HSEsol predicts that a (110) slab of MnFe<sub>2</sub>PdNi<sub>2</sub> (thickness ≈ 7 Å, indices referred to the ordered cell, Pt substituted for the outermost Mn) has a workfunction of 4.6 eV.
LDA predicts that the (010) Ag<sub>3</sub>BrI<sub>2</sub> surface (Imm2) (t<sub>film</sub> = 6.7 Å) has a CBM depth below vacuum of 4.0 eV.
r²SCAN predicts that a neutral O vacancy (V<sub>O</sub>) (next to 2 Fe) in TaFe<sub>2</sub>Pb<sub>3</sub>O<sub>9</sub> (P-3m1) (supercell of 30 atoms) has a mean radial displacement of the defect's first coordination shell (positive outward) of 0.165 Å and a greatest distance moved by any host atom of 0.330 Å.
r²SCAN gives the (010) surface of AuCoS2 (P2/c) (9.9 Å film) a surface energy σ of 0.7 J/m^2.
PBEsol gives As-site Ge (Ge<sub>As</sub>) (4-fold site) in La<sub>2</sub>MnIr<sub>4</sub>As<sub>3</sub> (P-4m2) (1-in-9 replacement) (remark: not the ground state) a DOS within ~0.4 eV of E<sub>F</sub> of 0.615 states/eV per atom, a degree of spin polarisation around E<sub>F</sub> of 4.99 %, a total spin magnetic moment of the cell of 6.155 μ_B and a max. atomic spin moment m<sub>s</sub> of 2.168 μ_B.
r²SCAN+rVV10 gives Mo-site Cu (Cu<sub>Mo</sub>) in alpha-MoTe<sub>2</sub> (1-in-8 replacement) a calculated energy separation between the highest filled and lowest empty states of 0.000 eV.
r²SCAN predicts that a neutral Mo vacancy (V<sub>Mo</sub>) (site 1 of 2) in Ti<sub>3</sub>Mo<sub>2</sub>Al<sub>2</sub>C<sub>3</sub> (R3m) (supercell of 40 atoms) has a DOS within ~0.4 eV of E<sub>F</sub> of 0.415 states/eV per atom.
PBEsol gives a neutral Ir interstitial in Sc6IrO12 (R-3) (38-atom cell, from the pure elements) a formation energy of 2.0 eV.